Calculated properties

compound & system & theory & remark & result \\
\hline
thermal ALD of Mo on Mo(321) from Mo(CH2CHCH2)Cp(CO)2, then N2H4 & doses: 10 Pa for 2 s then 100 Pa for 10 s, with 5 s purges & a mean-field microkinetic model on optB88-vdW//rev-vdW-DF2 (worse than guessing on published processes) & this model missed its lab check; every site acts as a step edge in the model; the precursor already loosens a ligand as it lands; the model has no sink for the precursor's carbon, so any that stays limits growth; saturation is unsure, as dense layers rebuild the surface; no growth of Mo, with solid C favoured; that may be false, as this functional puts deposition too far uphill & net growth per cycle of molybdenum at a deposition temperature of 100 °C 0.00 atoms/nm²; net growth per cycle of molybdenum at a deposition temperature of 200 °C 0.00 atoms/nm² \\
thermal ALD of Mo3Si on Si-terminated Mo3Si(110) from MoH2Cp2, then SiH3CH3 & doses: 10 Pa for 2 s then 100 Pa for 10 s, with 5 s purges & a mean-field microkinetic model on r2SCAN+rVV10//rev-vdW-DF2 (worse than guessing on published processes) & this model missed its lab check; growth from the precursor alone may be false; the model has no sink for the precursor's carbon, so any that stays limits growth; no growth of Mo3Si, with solid C favoured; that may be false, as this functional puts deposition too far uphill; not yet steady & net growth per cycle of molybdenum at a deposition temperature of 200 °C 0.00 atoms/nm²; net growth per cycle of silicon at a deposition temperature of 200 °C 0.00 atoms/nm² \\
thermal ALD of MoSi2 on Si-terminated tetragonal MoSi2(112) from Mo(C6H6)2, then SiH3Cl & doses: 10 Pa for 2 s then 100 Pa for 10 s, with 5 s purges & a mean-field microkinetic model on rev-vdW-DF2 (worse than guessing on published processes) & this model missed its lab check; the model has no sink for the precursor's carbon, so any that stays limits growth; some by-products' volatility is assumed; saturation is unsure, as dense layers rebuild the surface; self-limited growth & net growth per cycle of molybdenum at a deposition temperature of 400 °C 2.9 atoms/nm²; net growth per cycle of silicon at a deposition temperature of 400 °C 5.7 atoms/nm² \\